Crystal & Space group & Case & Method & Result \\
\hline
GeSi7 & Pmm2 & at 2 GPa & LDA & cell volume per atom 19.4 Å³ per atom \\
chalcopyrite MgSiP2 & I-42d, no. 122 & +3% biaxial strain in the (001) plane, other dimensions held & GGA-PBE & reciprocal of the direction-averaged inverse hole effective mass 0.326 m₀; elastic strain energy 18.72 meV atom⁻¹; mean in-plane stress (negative in compression) 4.472 GPa \\
Ga5Al2PAs6 & R3m, no. 160 & - & HSE03 & computed bandgap energy 1.59 eV \\
PtNiSi2 & Pmn21, no. 31 & at 9 GPa & GGA-PBEsol & cell volume per atom 12.8 Å³ per atom \\
WS2 & - & sheet & r²SCAN & workfunction 5.77 eV \\
Mn3CoNi4 & Cmmm, no. 65 & - & GGA-PBE & cell volume per atom 11.9 Å³ per atom \\
SnReS4 & P-6m2, no. 187 & - & rVV10 & cell volume per atom 20.8 Å³ per atom \\
KPb2 & Fd-3m, no. 227 & - & SevenNet-0 (machine-learned potential) & polycrystalline P-wave velocity 2.201 km s⁻¹; transverse elastic wave velocity in the polycrystal 1.130 km s⁻¹; Debye temperature (elastic) 113.0 K \\